We ran r2SCAN+U on CuLuO3 [Pbcm, orthorhombic] and found that its formation energy is -2.3 eV per atom.